Relaxed structures from a DFT study of the etch step *In + *OH + HCl(g) → *In-Cl + H2O(g) (HCl turning OH into H2O, with its Cl going to In; once the site has reacted with 1 HCl) on bare amorphous InGaZnO4

They can include metastable forms and reference structures, such as a clean host or a free molecule. Learned potentials proposed many of the starting structures, and made any amorphous part.

A slab (Cl2Ga12H6In12O50Zn12), relaxed in r2SCAN+rVV10 with the first 49 atoms held:
94
Lattice="10.829 0 0 0.3179 10.7511 0 0 0 27.5" pbc="T T F"
H 6.159 1.301 6.038
H 9.985 6.903 6
O 6.706 1.677 6.732
H 1.831 8.44 6.737
O 10.09 6.826 6.95
O 8.868 9.608 7.05
H 6.772 5.285 7.134
O 2.513 8.651 7.381
H 3.297 10.146 7.561
Zn 3.717 7.121 7.902
Zn 6.086 3.032 8.03
O 6.423 4.947 7.963
O 2.601 5.678 8.016
In 7.698 0.346 8.124
Zn 0.766 6.134 8.088
Ga 9.493 8.29 8.071
O 3.888 10.652 8.162
O 5.386 7.717 8.442
O 4.489 2.702 9.114
O 0.259 7.92 9.051
O 1.716 3.176 9.243
Zn 1.709 9.127 9.236
Ga 4.83 9.322 9.173
O 7.258 2.042 9.269
In 2.622 1.39 9.402
H 9.552 5.044 9.396
O 10.501 5.272 9.447
O 6.345 10.305 9.376
O 8.415 7.617 9.45
In 3.377 4.463 9.578
In 6.727 6.307 9.645
O 9.246 10.389 9.787
O 0.994 0.127 9.881
O 3.435 8.629 10.243
In 5.629 1.426 10.6
O 8.09 4.944 10.619
O 4.987 5.459 10.582
Ga 10.218 0.599 10.681
O 9.913 2.411 10.734
Zn 8.079 2.971 10.749
In 10.23 7.105 10.838
In 7.68 9.351 10.783
In 0.573 3.853 10.89
O 3.678 0.929 11.12
O 2.184 5.177 11.183
Zn 4.381 7.154 11.381
O 6.287 7.765 11.385
O 6.467 2.804 11.964
Zn 2.419 8.977 11.968
O 6.575 0.071 12.002
O 0.618 8.407 11.988
O 10.426 5.527 12.208
O 8.843 8.302 12.171
O 1.527 2.456 12.272
Zn 5.709 4.559 12.27
Ga 8.691 5 12.416
O 9.989 0.288 12.536
Ga 2.907 1.242 12.843
O 3.243 7.273 12.917
Ga 7.15 7.52 13.11
Ga 10.232 9.245 13.087
In 2.413 5.342 13.226
O 7.159 5.667 13.167
O 9.005 3.395 13.275
O 2.987 10.188 13.302
In 10.702 2.091 13.524
O 4.304 4.569 13.604
In 6.4 1.172 13.671
O 4.371 1.69 13.924
O 5.874 8.422 14.242
Zn 3.973 8.485 14.292
O 8.43 7.805 14.53
O 1.546 1.467 14.66
O 1.216 4.463 14.746
Ga 4.718 3.301 14.866
O 10.737 9.587 14.869
O 6.569 2.876 14.968
Ga 8.31 3.358 15.017
Zn 2.001 10.377 15.102
O 7.597 10.65 15.193
Zn 9.15 0.181 15.434
O 9.552 2.018 15.398
Ga 7.146 8.9 15.514
O 2.614 8.635 15.63
O 8.932 4.927 15.793
Zn 0.906 8.058 15.799
Ga 10.815 5.044 15.926
Ga 8.668 6.805 16.074
In 2.064 2.589 16.301
O 3.849 3.431 16.411
O 10.541 6.804 16.383
O 7.522 7.874 16.98
Cl 1.656 0.51 17.556
Cl 0.522 3.928 17.796
